DFT results

| crystal | system | theory | remark | smallest-magnitude principal value of the ¹³⁹La hyperfine tensor [MHz] | intermediate-magnitude principal value of the ¹³⁹La hyperfine tensor [MHz] | principal ¹³⁹La hyperfine coupling of largest magnitude [MHz] |
|---|---|---|---|---|---|---|
| hexagonal La2O3 | defect pair of a vacant O site and Al on the La site, charge +1, spin 1/2, on the O site with 6 La at a mean 2.73 Å, about Cs symmetry, nucleus: La with 6 O at 2.34 to 2.77 Å, 3.89 Å from the atom with the most spin, mean of 2 alike | DFT-HSE06 | the isotropic part lacks core polarization | 166 | 166 | 238 |
| baddeleyite (ZrO2) | defect pair of Nb on the Zr site and La on the Zr site, charge -1, spin 1/2, about C1 symmetry, nucleus: La with 7 O at 2.27 to 2.45 Å, part of the defect, 3.37 Å from the atom with the most spin | DFT-HSE06 | hardly checked against measurements for such a metal; the isotropic part lacks core polarization | 1.73 | 2.04 | 3.65 |